Computed values

1. freestanding (101)-oriented tetragonal Hf0.5Zr0.5O2 (P42/nmc) thin film with a thickness of 5 cation layers, indexed on a 3.6 × 3.6 × 5.2 Å cell, Hf and Zr in alternate planes, with 3 H2O taken up on each face per 45 Å² cell: r2SCAN+rVV10 (remark: not checked against measurements; it may have no barrier to the lower form; sensitive to the arrangement of H; only metastable; the k-mesh can miss a band edge) χ (from bulk CBM, face with higher E_vac) 1.69 eV, electron affinity measured from the bulk EC to the lower of the two surface vacuum levels 1.39 eV
2. free-standing (211) slab of antipolar orthorhombic (Pbca) HfO2 with 5 cation layers, indexed on a 10.0 × 5.2 × 5.0 Å cell, at -3% biaxial strain, bare: r2SCAN+rVV10 (remark: not checked against measurements; the k-mesh can miss a band edge) electron affinity E_vac − EC (bulk EC, avg. of both faces) 2.99 eV
3. free-standing (210)-cut slab of Pbca TiO2 (brookite) containing 5 layers of metal atoms, indexed on a 9.2 × 5.4 × 5.1 Å cell, bare: one-shot HSE06 on r2SCAN+rVV10 orbitals and geometries (remark: not checked against measurements; one-shot gaps come out too wide in this compound; the k-mesh can miss a band edge) electron affinity E_vac − EC (bulk EC, avg. of both faces) 4.00 eV
4. vacuum-separated ZrO2 (100) slab containing 6 cation layers and constructed from the monoclinic structure (space group P21/c), with 1 NH3 taken up on each face per 28 Å² cell: HSE06 on r2SCAN+rVV10 geometries (remark: not checked against measurements; sensitive to the arrangement of H; the k-mesh can miss a band edge) electron affinity E_vac − EC (bulk EC, avg. of both faces) 1.33 eV
5. unsupported (110) slab of rutile GeO2 (space group P42/mnm) containing 4 cation layers, 2×1 cell, with 1 NH3 taken up on each face per 36 Å² cell: r2SCAN+rVV10 (remark: not checked against measurements; sensitive to the arrangement of H; the k-mesh can miss a band edge) electron affinity E_vac − EC (bulk EC, avg. of both faces) 3.42 eV
6. free-standing α-Ga2O3(11-20) slab (corundum, R-3c) with 6 cation layers, indexed on a 5.0 × 5.0 × 13.4 Å cell, with 2 H2O taken up on each face per 39 Å² cell: one-shot HSE06 on r2SCAN+rVV10 orbitals and geometries (remark: not checked against measurements; sensitive to the arrangement of H; the k-mesh can miss a band edge) electron affinity E_vac − EC (bulk EC, avg. of both faces) 2.80 eV
7. free-standing wz-ZnO(10-10) (bulk space group P6_3mc, thickness of 6 cation layers), bare: r2SCAN+rVV10 (remark: not checked against measurements; the k-mesh can miss a band edge) electron affinity E_vac − EC (bulk EC, avg. of both faces) 5.08 eV
8. a free-standing (010) film of 5 cation layers cut from θ (C2/m) Al2O3, indexed on a 11.8 × 2.9 × 5.6 Å cell, bare: r2SCAN+rVV10 (remark: not checked against measurements; it may have no barrier to the lower form; only metastable; the k-mesh can miss a band edge) χ (from bulk CBM, face with higher E_vac) 2.75 eV, electron affinity measured from the bulk EC to the lower of the two surface vacuum levels 1.82 eV